Simulation summary

With CCSD(T)//ωB97X-D3(BJ), we obtain for the gas-phase dissociation CH2 → CH + H (remark: not checked against measurements) a bond dissociation energy at 0 K of 4.28 eV. Calculations on the gas-phase dissociation Hf(NMe2)3 → Hf(NMe2)2 + NMe2 with r2SCAN-D4//ωB97X-D3(BJ) (remark: not checked against measurements) yield a bond dissociation energy at 0 K of 3.92 eV. With B2GP-PLYP-D3(BJ)//ωB97X-D3(BJ), we obtain for the gas-phase dissociation Mg(NH2)(NEtMe) → Mg(NH2) + NEtMe (remark: not checked against measurements) a bond dissociation energy at 0 K of 2.95 eV. With PBE0-D3(BJ)//ωB97X-D3(BJ), we obtain for the gas-phase dissociation Se(CF3)2 → Se(CF3) + CF3 (remark: not checked against measurements) a bond dissociation energy at 0 K of 2.59 eV. Calculations on the gas-phase bond fission of GeH2Cl yielding GeHCl + H with ωB97M-V//ωB97X-D3(BJ) (remark: not checked against measurements) yield a bond dissociation energy at 0 K of 1.84 eV. Calculations on the gas-phase dissociation GaH(NEtMe) → GaH + NEtMe with r2SCAN-D4//ωB97X-D3(BJ) (remark: not checked against measurements) yield a bond dissociation energy at 0 K of 1.68 eV. With r2SCAN-D4//ωB97X-D3(BJ), we obtain for the gas-phase dissociation InH2(tBu) → InH(tBu) + H (remark: not checked against measurements) a bond dissociation energy at 0 K of 2.80 eV. With ωB97M-V//ωB97X-D3(BJ), we obtain for the gas-phase bond fission of HfBr3 yielding HfBr2 + Br (remark: not checked against measurements; spin-contaminated) a bond dissociation energy at 0 K of 4.28 eV. Calculations on the gas-phase dissociation MoCl(NCMe)2 → MoCl(NCMe) + MeCN (NCMe: acetonitrile) with r2SCAN-D4//ωB97X-D3(BJ) (remark: not checked against measurements; a ground state's spin is unsure) yield a bond dissociation energy at 0 K of 0.34 eV. Calculations on the gas-phase bond fission of Si(O)H2 yielding Si(O)H + H with B2GP-PLYP-D3(BJ)//ωB97X-D3(BJ) (remark: not checked against measurements) yield a bond dissociation energy at 0 K of 3.43 eV. With r2SCAN-D4//ωB97X-D3(BJ), we obtain for the gas-phase dissociation HfH(NMe2) → HfH + NMe2 (remark: not checked against measurements; the spin-orbit correction may lower a closed shell slightly too much) a bond dissociation energy at 0 K of 4.00 eV. Calculations on the gas-phase dissociation RuCpCl → RuCl + Cp with ωB97M-V//ωB97X-D3(BJ) (remark: not checked against measurements; unsure, as CCSD(T) disagrees) yield a bond dissociation energy at 0 K of 4.23 eV.